Simulation summary

Ca₆FeN₅ (calcium iron nitride) in P6₃/mcm, neutral Fᵢ, 24 atoms per supercell by r2SCAN => total spin moment per cell 5 μB, largest local spin magnetic moment μ_spin 2.228 μB
KTlTe₂ (potassium thallium telluride) in I4/mcm, As_Te, substituted fraction x = 1/16 by optB86b-vdW => total spin moment per cell 1 μB, largest local spin magnetic moment μ_spin 0.297 μB
Zr₃Ni₄Si₂ (zirconium nickel silicide) in P6̄2m, (101̄0) surface, d_slab = 10.9 Å by r²SCAN+rVV10 => mean density of states in a window of roughly ±0.2 eV centred on E_F 0.868 states/eV per atom
As1 C1 Nb1 Ti1 in P6̄m2 by PET-MAD-S 1.6 (machine-learned potential) (remark: without LO-TO splitting) => top zone-centre optical mode 546 cm⁻¹